Simulation summary

the study of doping limits (r²SCAN, against HSE06's band edges) run on CaBe2As2 (P-3m1) finished: p-type Fermi-level pinning energy above the valence-band maximum = -1.17 eV, n-type doping limit below the conduction band minimum = 0.14 eV